First-principles data

Crystal, Case, Theory, Remark, Potential energy referenced to the undisturbed surface and a distant projectile [eV]
"initially bare monoclinic HfO2(-111), after adding 10.7 HF per nm²", "one impact of a neutral 50 eV Ar atom, perpendicular impact, aimed 1.26 Å laterally from a H atom 0.3 Å beneath the top and 1.79 Å from a F atom 0.2 Å beneath the top, 0 K slab, at the instant of greatest force on the projectile", PBEsol on r2SCAN geometries, "not checked against measurements; one trajectory, not a mean", 14.61
rearranged form of bare β-Si3N4(0001), "one impact of a neutral 50 eV Ar atom, incident along the normal, on a line that passes 1.78 Å from N 0.8 Å below the top and 0.46 Å from Si 1.9 Å below the top, slab at 0 K, at the moment of the greatest force on the projectile", r2SCAN+rVV10 on r2SCAN geometries, "not checked against measurements; one trajectory, not a mean", 24.12